When YMnCo4 (P63mc) is calculated with r²SCAN, the atomic volume is 14 A^3/atom.
We ran r2SCAN+U fit to orders, mean field on CrSnO4 (I41md) (transition: Curie) and found that its T_C^MFA (total-energy mapping) is 338 K.
We ran r²SCAN on Sc3Cu4Ge4 (Immm) and found that its heat of formation is -0.6 eV/atom.
We ran r²SCAN on FeMoO(PO4) (C2/c) and found that its heat of formation is -2.0 eV/atom.
We ran r2SCAN+rVV10 on K3BiBr3Cl3 (Pc) and found that its magnetic moment per atom is 0.0 μB per atom.
When HgReCl6 (P312) is calculated with r2SCAN+rVV10, the atomic volume is 26 A^3/atom.
We ran rev-vdW-DF2 on AgAuCl4 (P21/c) and found that its calculated density is 5.15 g/cm3 and its E_hull (compound itself excluded from the hull) is 29 meV atom⁻¹.
When Na2CrF4 (P21/c) is calculated with r2SCAN+U, the calculated density is 3.27 g/cm3 and the E_hull (compound itself excluded from the hull) is 68 meV atom⁻¹.
We ran r2SCAN+rVV10 on CuGaI4 (Pc) and found that its heat of formation is -0.4 eV/atom.
We ran the RPA on formation and cohesion (on PBEsol's orbitals) on LaB2N3 (Cm) and found that its formation energy E_f at the RPA level is -1.27 eV/atom.
When rock-salt MnO (Fm-3m) (start: r²SCAN) is calculated with spin-polarised G0W0@r2SCAN (with PBEsol+U's spin-orbit coupling added), the G0W0 quasiparticle band gap including spin-orbit coupling (r2SCAN starting point) is 2.76 eV, the CBM spin splitting (G0W0+SOC, r²SCAN starting point) is 0.00 eV and the energy of the lowest unoccupied d level above the conduction band minimum (G0W0 on r2SCAN, with SOC) is 1.79 eV.
We ran r2SCAN+U on Li5Fe2O7 (C2/c) and found that its calculated density is 3.69 g/cm3.